Simulation summary

formula  symmetry  system  theory  remark  surface energy [J/m²]
(110) NaAuC2 surface  P4/mmm  10.5 Å film  SevenNet-0 (machine-learned potential)  -  0.14
(001) Hf2Sn surface  I4/mmm  19.2 Å film  mBEEF  -  2.67
Hf2TiRh3  P4/mmm  (101) surface, 8.8 Å film  GGA-PBEsol  -  2.34
GaAl4P4As  Cm  (010) surface, 5.8 Å film  LAK  doubtful: it includes the strain energy of another functional's geometry  1.05
(001) MgHfSb surface  P4/nmm  14.7 Å film  DFT-LDA  doubtful: it includes the strain energy of another functional's geometry  0.70
Cd4HgSeTe4  Cm  (010) surface, 6.8 Å film  PET-MAD-S 1.6 (machine-learned potential)  -  0.29
(100) K2SnBr4 surface  C2/m  12.4 Å film  HSE  -  0.08
(100) Mg3Rh2Zn4 surface  C2/m  4.2 Å film  HSE  doubtful: it includes the strain energy of another functional's geometry  1.45
(110) Sc4RuAg3 surface  P4/mmm  4.6 Å film  r²SCAN  -  1.33
(001) CsBeF3 surface  P212121  6.5 Å film  GGA-PBEsol  -  0.12
Ca3NiIn3Ge2  P-62m  (10-10) surface, 12.6 Å film  GGA-PBEsol  -  0.98
(100) SrMg2O3 surface  Immm  10.0 Å film  optB88-vdW  doubtful: it includes the strain energy of another functional's geometry  1.66
Pt3Si  Pnma  (100) surface, 13.8 Å film  optB88-vdW  doubtful: it includes the strain energy of another functional's geometry  1.89
(10-10) La2Zn6Ge3 surface  P-62m  19.7 Å film  HSEsol  doubtful: it includes the strain energy of another functional's geometry  1.22
(010) K2HgTe2 surface  C2/m  7.0 Å film  MACE-MPA-0+D3(BJ) (machine-learned potential)  -  0.25
KTlSe2  I4/mcm  (101) surface, 13.2 Å film  r²SCAN+D3(BJ)-ATM  -  0.46
(001) Ta2WC3 surface  I4/mmm  13.2 Å film  r²SCAN  -  1.35
lanthanum diantimonide (LaSb2)  P4/nmm  (100) slab, 13.6 Å film  N12  -  0.39
Sr3Au2Sn  P4/mmm  (101) surface, 7.2 Å film  PET-MAD-S 1.6 (machine-learned potential)  -  0.77
(11-20) Mo4InGeC2 surface  P-6m2  7.8 Å film  PET-OMat-S (machine-learned potential)  -  2.00
(110) Ba2SrMg surface  P4mm  15.0 Å film  GGA-PBEsol  -  0.40
(010) Sc4CN surface  C2/m  9.7 Å film  r²SCAN+D3(BJ)  -  2.21
Li4SrBi2  R-3m  (10-10) surface, 6.9 Å film  rev-vdW-DF2  doubtful: it includes the strain energy of another functional's geometry  0.79
(010) Sc3Cu surface  Pnma  4.3 Å film  r²SCAN+D3(BJ)-ATM  -  1.73
Sc2CoSi2  P4/mbm  (100) surface, 9.1 Å film  r²SCAN+rVV10  -  2.04
Li3AlGa2O6  Cm  (010) surface, 13.8 Å film  MACE-MPA-0 (machine-learned potential)  -  0.72
(10-10) Y3ZnGa2 surface  P-3m1  4.3 Å film  PET-MAD-S 1.6 (machine-learned potential)  -  1.17
SrAl2  P6/mmm  (11-20) surface, 9.3 Å film  DFT-LDA  doubtful: it includes the strain energy of another functional's geometry  1.13
SrLa2  I4/mmm  (110) surface, 5.3 Å film  HSE  doubtful: it includes the strain energy of another functional's geometry  0.57
(11-20) SrPtO3 surface  R-3  8.3 Å film  HSE  doubtful: it includes the strain energy of another functional's geometry  1.09
(110) Hf2AgCu surface  P4mm  14.1 Å film  r²SCAN+SOC  doubtful: it includes the strain energy of another functional's geometry  1.86
(100) RhAu8 surface  I4/mmm  8.6 Å film  GGA-PBEsol  -  1.32